First-principles data

[DFT-HSE06] K2CdGeS4 (C2): E_f = -0.96 eV/atom